{"formula": "reaction HI* + F* → HF* + I* on Ru(0001) precovered with 11.8 O per nm²", "case": "in-plane cell area 1.02 nm²", "xc": "harmonic transition-state theory on r2SCAN+rVV10//rev-vdW-DF2", "remark": "the same calculation in rev-vdW-DF2 missed its lab check on clean surfaces' barriers; the barrier may be too low, as DFT didn't follow the whole path; DFT didn't follow the whole path", "log10 of the forward reaction rate per site in s⁻¹ at unit coverages and 200 °C": 4.6, "log10 of the forward reaction rate per site in s⁻¹ at unit coverages and 300 °C": 6.0, "log10 of the forward reaction rate per site in s⁻¹ at unit coverages and 400 °C": 7.0, "log10 of the reverse rate coefficient in s⁻¹ per surface site at 300 °C, for unit coverages of the reacting species": -5.6}
{"formula": "the reaction TaH3Cp2* + H* → TaH3(Cp)* + CpH* on Si-terminated TaSi2(10-12)", "xc": "harmonic transition-state theory on r2SCAN+rVV10//rev-vdW-DF2", "remark": "the same calculation in rev-vdW-DF2 missed its lab check on barriers; a lower path, on which other bonds change too, may exist; only an estimate, as no saddle converged; further bonds break past the saddle", "log10 of the forward reaction rate per site in s⁻¹ at unit coverages and 200 °C": -7.0, "log10 of the forward reaction rate per site in s⁻¹ at unit coverages and 300 °C": -3.4, "log10 of the forward reaction rate per site in s⁻¹ at unit coverages and 400 °C": -0.9}
{"formula": "reaction Rh(EtCp)(chd)* + O* → Rh(chd)* + cyclo[C(CH2CH3)(O)CHCHCHCH]* on Rh(211)", "case": "chd: 1,3-cyclohexadiene", "xc": "harmonic transition-state theory on rev-vdW-DF2", "remark": "this method missed its lab check on barriers; a much lower path may exist; only an estimate, as no saddle converged", "log10 of the forward reaction rate per site in s⁻¹ at unit coverages and 200 °C": -14.4, "log10 of the forward reaction rate per site in s⁻¹ at unit coverages and 300 °C": -9.5, "log10 of the forward reaction rate per site in s⁻¹ at unit coverages and 400 °C": -6.0, "log10 of the reverse rate coefficient in s⁻¹ per surface site at 300 °C, for unit coverages of the reacting species": -13.7}
{"formula": "decomposition of surface-bound SiBr3CH3 to surface-bound SiBr2CH3 and bromine adatom on Mo(110)", "xc": "harmonic transition-state theory on rev-vdW-DF2", "remark": "this method missed its lab check on barriers; further bonds break past the saddle", "log10(k1/s⁻¹), forward step, T = 200 °C": 12.9, "log10(k1/s⁻¹), forward step, T = 300 °C": 12.9, "log10(k1/s⁻¹), forward step, T = 400 °C": 12.9, "log10 of the reverse rate coefficient in s⁻¹ per surface site at 300 °C, for unit coverages of the reacting species": 0.3, "common logarithm of the reaction probability per molecule striking the surface from the gas at 300 °C": 0.0}
{"formula": "reaction Me-amd* → CH3NC(CH3)NCH2* + H* on Al/Co-terminated CoAl(110)", "case": "Me-amd: N,N'-dimethylacetamidinate", "xc": "harmonic transition-state theory on RPBE//rev-vdW-DF2", "remark": "the program warned about an electronic state", "log10(k1/s⁻¹), forward step, T = 200 °C": 4.7, "log10(k1/s⁻¹), forward step, T = 300 °C": 5.9, "log10(k1/s⁻¹), forward step, T = 400 °C": 6.8, "log10 of the reverse rate coefficient in s⁻¹ per surface site at 300 °C, for unit coverages of the reacting species": 6.3}
{"formula": "CH3NCNCH3* → CH3NCNCH2* + H* on the Si-terminated CoSi2(111) surface", "xc": "harmonic transition-state theory on optB88-vdW//rev-vdW-DF2", "remark": "the same calculation in rev-vdW-DF2 missed its lab check on barriers", "log10(k1/s⁻¹), forward step, T = 200 °C": -2.8, "log10(k1/s⁻¹), forward step, T = 300 °C": -0.1, "log10(k1/s⁻¹), forward step, T = 400 °C": 1.9, "log10 of the reverse rate coefficient in s⁻¹ per surface site at 300 °C, for unit coverages of the reacting species": 6.8, "common logarithm of the reaction probability per molecule striking the surface from the gas at 300 °C": 0.0}
{"formula": "dissociation of adsorbed MoOI into MoO* and I* on Si-terminated t-MoSi2(112) (tetragonal)", "xc": "harmonic transition-state theory on optB88-vdW//rev-vdW-DF2", "remark": "the same calculation in rev-vdW-DF2 missed its lab check on barriers", "log10(k1/s⁻¹), forward step, T = 200 °C": 7.2, "log10(k1/s⁻¹), forward step, T = 300 °C": 8.1, "log10(k1/s⁻¹), forward step, T = 400 °C": 8.7, "log10 of the reverse rate coefficient in s⁻¹ per surface site at 300 °C, for unit coverages of the reacting species": 10.6}
{"formula": "the reaction N(CH3)2* → CH3NCH2* + H* on N-terminated ε-TaN(10-11)", "xc": "harmonic transition-state theory on optB88-vdW//rev-vdW-DF2", "remark": "the same calculation in rev-vdW-DF2 missed its lab check on barriers", "log10(k1/s⁻¹), forward step, T = 200 °C": 3.4, "log10(k1/s⁻¹), forward step, T = 300 °C": 5.0, "log10(k1/s⁻¹), forward step, T = 400 °C": 6.1, "log10 of the reverse rate coefficient in s⁻¹ per surface site at 300 °C, for unit coverages of the reacting species": -4.6}
{"formula": "H2O* + O* → 2 OH* on the Si-terminated Mo5Si3(110) surface", "xc": "harmonic transition-state theory on rev-vdW-DF2", "remark": "this method missed its lab check on barriers", "log10 of the forward reaction rate per site in s⁻¹ at unit coverages and 200 °C": 8.4, "log10 of the forward reaction rate per site in s⁻¹ at unit coverages and 300 °C": 9.0, "log10 of the forward reaction rate per site in s⁻¹ at unit coverages and 400 °C": 9.4, "log10 of the reverse rate coefficient in s⁻¹ per surface site at 300 °C, for unit coverages of the reacting species": 6.8}
{"formula": "surface dissociation step AlF2* + * → AlF* + F* on Al/Rh-terminated RhAl(110)", "xc": "harmonic transition-state theory on optB88-vdW//rev-vdW-DF2", "remark": "the same calculation in rev-vdW-DF2 missed its lab check on barriers", "log10(k1/s⁻¹), forward step, T = 200 °C": 4.5, "log10(k1/s⁻¹), forward step, T = 300 °C": 6.0, "log10(k1/s⁻¹), forward step, T = 400 °C": 7.1, "log10 of the reverse rate coefficient in s⁻¹ per surface site at 300 °C, for unit coverages of the reacting species": 10.9}
{"formula": "the reaction Al(N(CH3)2)3* + TiCpCl3* → Al(N(CH3)2)3Cl* + TiCpCl2* on Al-terminated γ-TiAl(110)", "xc": "harmonic transition-state theory on optB88-vdW//rev-vdW-DF2", "remark": "the same calculation in rev-vdW-DF2 missed its lab check on barriers; close to its periodic image, so may depend on the cell's size", "log10 of the forward reaction rate per site in s⁻¹ at unit coverages and 200 °C": 4.7, "log10 of the forward reaction rate per site in s⁻¹ at unit coverages and 300 °C": 5.8, "log10 of the forward reaction rate per site in s⁻¹ at unit coverages and 400 °C": 6.6, "log10 of the reverse rate coefficient in s⁻¹ per surface site at 300 °C, for unit coverages of the reacting species": 0.1}
{"formula": "CCC* → C2* + C* on Si-terminated PtSi(011) (b < a < c setting)", "xc": "harmonic transition-state theory on RPBE//rev-vdW-DF2", "remark": "the surface itself rearranges; the barrier may be too low, as DFT didn't follow the whole path", "log10(k1/s⁻¹), forward step, T = 200 °C": -13.9, "log10(k1/s⁻¹), forward step, T = 300 °C": -9.1, "log10(k1/s⁻¹), forward step, T = 400 °C": -5.7}